DFT results

Ni2MnMgN (space group P4/mmm, #123)
functional: DFT-PBEsol
density of states within about 0.4 eV of the Fermi energy: 0.721 states/eV per atom
spin polarization around the Fermi energy: -7.28 %
arithmetic mean of the Voigt and Reuss shear moduli: 87.34 GPa
E<sub>Hill</sub>: 223.8 GPa
second-order elastic constant C<sub>11</sub>: 294.1 GPa
second-order elastic constant C<sub>12</sub>: 106.1 GPa

Sb<sub>4</sub>Te<sub>3</sub> (space group R-3m)
functional: DFT-PBEsol
cell volume per atom: 31 Å³/atom

Tl2VF6 (space group Fm-3m), neutral V vacancy, 36-atom cell
functional: DFT-r2SCAN
density of states within about 0.4 eV of the Fermi energy: 0.351 states/eV per atom
spin polarization around the Fermi energy: -16.55 %
total magnetization of the cell: 0.960 μ_B
max. atomic spin moment m<sub>s</sub>: 0.054 μ_B

ScHfP2 (space group I41/amd), (110) surface, 9.2 Å film
functional: DFT (LDA)
remark: doubtful: it includes the strain energy of another functional's geometry
γ<sub>surf</sub>: 1.9 J/m²

CaMnSb<sub>2</sub> (space group P4/nmm), (101) slab, 7.9 Å film
functional: DFT-HSE06
remark: not the ground state
density of states within about 0.2 eV of the Fermi energy: 0.213 states/eV per atom
spin polarization around the Fermi energy: 33.55 %
max. atomic spin moment m<sub>s</sub>: 3.679 μ_B

SrAs<sub>2</sub>Se<sub>3</sub>S (space group P1)
functional: MACE-MPA-0 (machine-learned potential)
enthalpy of formation: -0.6 eV/atom

Ru<sub>3</sub>NiAl<sub>6</sub> (space group Amm2), neutral Al vacancy (VAl) (site 1 of 6), 30-atom cell
functional: DFT-r2SCAN
remark: doubtful: the average over energy may be far from the value at the Fermi level itself, and can even change the other way
density of states within about 0.4 eV of the Fermi energy: 0.323 states/eV per atom

Sr<sub>2</sub>ZnSb<sub>2</sub> (space group Ibam)
functional: DFT-PBEsol
calculated E<sub>g</sub>: 0.0 eV

Ta<sub>4</sub>Al<sub>2</sub>CN (space group P-3m1), S at the N position (SN), 1 in 4
functional: DFT-HSE06
ΔE<sub>sub</sub>: 2.9 eV

PtAg<sub>4</sub> (space group R-3m), Au at the Ag position (AuAg) (next to 12 Ag), 1 in 28
functional: r2SCAN+SOC
remark: doubtful: it includes the strain energy of another functional's geometry
ΔE<sub>sub</sub>: -0.2 eV

Ta<sub>2</sub>Se<sub>5</sub> (space group Pmmn)
functional: vdW-DF3-opt2
remark: doubtful: it includes the strain energy of another functional's geometry
enthalpy of formation: -0.4 eV/atom

Ge<sub>7</sub>S<sub>3</sub>Se<sub>4</sub> (space group Cm), neutral Ge vacancy (VGe) (site 5 of 7), 42-atom cell
functional: DFT-PBEsol
average outward relaxation of the first-neighbor shell around the defect: 0.127 Å
max. displacement of host atoms: 0.231 Å

Ge5Si4C (space group Imm2), neutral Si-on-Ge antisite (site 2 of 5), 50-atom cell
functional: HISS
remark: doubtful: the average over energy may be far from the value at the Fermi level itself, and can even change the other way
density of states within about 0.4 eV of the Fermi energy: 0.009 states/eV per atom

Nb<sub>2</sub>W<sub>5</sub>C<sub>2</sub>N<sub>5</sub> (space group P-6m2), P at the N position (PN) (site 3 of 3), 20% P
functional: DFT-PBEsol
density of states within about 0.4 eV of the Fermi energy: 0.321 states/eV per atom

La<sub>9</sub>ScSn<sub>2</sub> (space group P4/mmm), Al at the Sn position (AlSn), 1 in 4
functional: r2SCAN+SOC
ΔE<sub>sub</sub>: 1.3 eV

Hf<sub>3</sub>Ta<sub>2</sub>C<sub>5</sub> (space group C2/m), neutral C vacancy (VC) (site 2 of 3), 30-atom cell
functional: r2SCAN+D3(BJ)-ATM
density of states within about 0.4 eV of the Fermi energy: 0.230 states/eV per atom